fluorine interstitial in an amorphous HfO2 capacitor stack with Ru(0001) electrodes, embedded 2.7 Å in the electrode at interface 1, 10.5×10¹³ cm⁻² by r²SCAN (remark: one site in one model) => shortest interatomic distance from the F atom to a bonded neighbor, Ru 2.04 Å, Bader charge of the F atom -0.74 e